Calculated properties

- cubic boron monoarsenide (space group F-43m), W at the B position (W_B), net charge -1, off-centre W in the optimised geometry, akin to an interstitial with an adjacent vacancy: r2SCAN meta-GGA (remark: rough, as its electronic state depends on the k-points) distance r(W–B) to the nearest B (counting atoms neighbouring W or its initial position) 2.13 Å, W–B stretching force constant for the nearest B among the neighbors of W and of its initial site 9.6 eV/Å², d(W–B) for the 2nd–3rd closest B neighboring W or its starting site 2.19 Å, W–B bond-stretching force constant k (2nd–3rd closest B among the neighbours of W and of its original site) 6.6 eV/Å², distance r(W–As) to the nearest As (counting atoms neighbouring W or its initial position) 2.43 Å, W–As stretching force constant for the nearest As among the neighbors of W and of its initial site 9.3 eV/Å²